compound & symmetry & system & theory & remark & result \\
\hline
YMgZn11 intermetallic & P1, triclinic & two widely spaced dopants & r²SCAN+rVV10 & - & density of states within about 0.4 eV of the Fermi level 0.219 states/eV per atom; interaction energy of the pair (negative for attraction) -0.031 eV \\
barium zirconium ruthenium oxide Ba2ZrRuO6 & I4/mmm, tetragonal & F dopant on an O site (F_{O}), on 1 of 18 sublattice sites & r²SCAN & - & density of states within about 0.4 eV of the Fermi level 0.248 states/eV per atom; spin polarisation near the Fermi level -97.00 %; net spin moment of the cell 5 μB; largest spin moment on one atom 1.177 μB \\
Mn2Pd5Cu intermetallic & I4/mmm, tetragonal & Ni dopant on a Cu site (Ni_{Cu}), on 1 of 4 sublattice sites & r²SCAN & - & density of states within about 0.4 eV of the Fermi level 0.595 states/eV per atom; spin polarisation near the Fermi level -23.54 %; net spin moment of the cell 37.96 μB; largest spin moment on one atom 4.216 μB \\
Cu2Al3 intermetallic & P-3m1, trigonal & Sn dopant on a Cu site (Sn_{Cu}), on 1 of 12 sublattice sites & HSE06 & - & density of states within about 0.4 eV of the Fermi level 0.230 states/eV per atom \\
ordered Sn0.5Ge0.5 & P-1, triclinic & neutral Sn-site vacancy (V_{Sn}) (site 2 of 3), 24-atom supercell & HSE06 & - & density of states within about 0.4 eV of the Fermi level 0.076 states/eV per atom \\
strontium gold germanide Sr5Au4Ge & P4/mmm, tetragonal & Ba dopant on a Sr site (Ba_{Sr}) (site 3 of 3), on 1 of 20 sublattice sites & r²SCAN & - & density of states within about 0.4 eV of the Fermi level 0.551 states/eV per atom \\
BaScV2O8 & P-3m1 & neutral O vacancy (1-fold site), 36-atom cell & HSE06 & - & density of states within about 0.4 eV of the Fermi level 0.162 states/eV per atom; spin polarisation near the Fermi level -33.76 %; net spin moment of the cell 1 μB; largest spin moment on one atom 0.394 μB \\
CeNiB4 & I4/mmm & neutral Ni-on-B antisite (3-fold site), 24-atom cell & PBEsol & - & density of states within about 0.4 eV of the Fermi level 0.891 states/eV per atom \\
niobium titanium oxide NbTi5O12 & C2/m, monoclinic & - & r²SCAN+D3(BJ) & - & density of states within about 0.4 eV of the Fermi level 0.453 states/eV per atom \\
iridium platinum silicide IrPtSi & F-43m, cubic & Bi dopant on a Si site (Bi_{Si}), on 1 of 8 sublattice sites & rev-vdW-DF2 & - & density of states within about 0.4 eV of the Fermi level 0.319 states/eV per atom \\
tantalum aluminum carbide Ta5Al3C & P-31m, trigonal & Zn dopant on an Al site (Zn_{Al}), on 1 of 18 sublattice sites & PBEsol & - & density of states within about 0.4 eV of the Fermi level 0.435 states/eV per atom \\
ordered Ta0.5Nb0.5C & P-6m2, hexagonal & N dopant on a C site (N_{C}) (next to 3 Nb and 2 Ta), on 1 of 16 sublattice sites & r²SCAN & doubtful & density of states within about 0.4 eV of the Fermi level 0.378 states/eV per atom \\
FeRh3Al2 intermetallic & P4/mmm, tetragonal & Ni dopant on a Fe site (Ni_{Fe}), on 1 of 4 sublattice sites & r²SCAN & - & density of states within about 0.4 eV of the Fermi level 0.361 states/eV per atom; spin polarisation near the Fermi level -44.17 %; net spin moment of the cell 14.84 μB; largest spin moment on one atom 3.495 μB \\
Ni4TeSSe6 & Cm & - & r²SCAN+D3(BJ) & - & density of states within about 0.4 eV of the Fermi level 0.459 states/eV per atom; energy of mixing from Ni2TeSe3 and Ni2SSe3 in the C2/m structure 8.342 meV/atom \\
iridium (Ir) & - & - & r²SCAN & - & density of states within about 0.4 eV of the Fermi level 0.899 states/eV per atom \\
ordered Nb3Se0.75S0.25 & Fm-3, cubic & - & HSE06 & - & density of states within about 0.4 eV of the Fermi level 0.453 states/eV per atom \\
FePt3Ni8 intermetallic & P2/m, monoclinic & neutral Fe-on-Pt antisite (Fe_{Pt}) (next to 2 Fe and 10 Ni), 24-atom supercell & HSE06 & - & density of states within about 0.4 eV of the Fermi level 0.258 states/eV per atom; spin polarisation near the Fermi level -35.35 %; net spin moment of the cell 26.72 μB; largest spin moment on one atom 3.515 μB \\
MoTaNbAlC3 & Pm, monoclinic & - & r²SCAN & - & density of states within about 0.4 eV of the Fermi level 0.354 states/eV per atom; energy of mixing from MoNb2AlC3 and MoTa2AlC3 in the R3m structure -0.850 meV/atom \\
Ag6TeO8 & R-3, rhombohedral & neutral Ag-site vacancy (V_{Ag}), 30-atom supercell & HSE06 & - & density of states within about 0.4 eV of the Fermi level 0.273 states/eV per atom \\
CoGa5 intermetallic & I4/mcm, tetragonal & - & r²SCAN & - & density of states within about 0.4 eV of the Fermi level 0.324 states/eV per atom \\
copper iron sulfide CuFe2S3 & Pnma, orthorhombic & As dopant on a S site (As_{S}) (next to 2 Cu and 2 Fe), on 1 of 12 sublattice sites & WC & doubtful: the run may have ended in a false, metastable or unconverged electronic or spin state & density of states within about 0.4 eV of the Fermi level 0.699 states/eV per atom \\
beta-NiMn & - & Cd dopant on a Mn site (Cd_{Mn}), on 1 of 16 sublattice sites & r²SCAN+rVV10 & - & density of states within about 0.4 eV of the Fermi level 0.464 states/eV per atom; spin polarisation near the Fermi level -33.87 %; net spin moment of the cell 71.86 μB; largest spin moment on one atom 3.865 μB \\
Ag3Pd2Sn intermetallic & C2, monoclinic & - & TM & - & density of states within about 0.4 eV of the Fermi level 0.360 states/eV per atom \\
Sc2Pt3Al & R-3m & Hf substituting for Sc, 12.5% Hf & HSE06 & - & density of states within about 0.4 eV of the Fermi level 0.375 states/eV per atom \\
barium gold silicide Ba2AuSi & R3m, rhombohedral & neutral Au-site vacancy (V_{Au}), 28-atom supercell & r²SCAN+SOC & - & density of states within about 0.4 eV of the Fermi level 0.648 states/eV per atom \\
SrNi4In2 intermetallic & I4/mcm, tetragonal & - & r²SCAN & - & density of states within about 0.4 eV of the Fermi level 0.868 states/eV per atom \\
PtNi2Cu3Al6 & I4mm & In substituting for Al (next to 6 Al, 2 Cu, 4 Ni and 2 Pt), 8.33% In & HSE06 & - & density of states within about 0.4 eV of the Fermi level 0.186 states/eV per atom \\
cubic Laves phase GdNi2 & - & Ca dopant on a Gd site (Ca_{Gd}), doped with 12.5% calcium & r²SCAN & - & density of states within about 0.4 eV of the Fermi level 0.665 states/eV per atom; spin polarisation near the Fermi level 20.31 %; net spin moment of the cell 49.56 μB; largest spin moment on one atom 7.205 μB \\
Hf4GeSi & I422 & neutral Hf vacancy, 24-atom cell & TPSS & - & density of states within about 0.4 eV of the Fermi level 0.683 states/eV per atom \\
dihafnium silicide (Hf2Si) & I4/mcm, tetragonal & - & LDA & - & density of states within about 0.4 eV of the Fermi level 0.481 states/eV per atom \\
MgAu14Al intermetallic & P4/mmm, tetragonal & neutral Au-site vacancy (V_{Au}) (site 3 of 5), 32-atom supercell & PBEsol & - & density of states within about 0.4 eV of the Fermi level 0.308 states/eV per atom \\
HfGaS & P4/nmm & neutral S vacancy, 48-atom cell & r²SCAN & - & density of states within about 0.4 eV of the Fermi level 0.342 states/eV per atom \\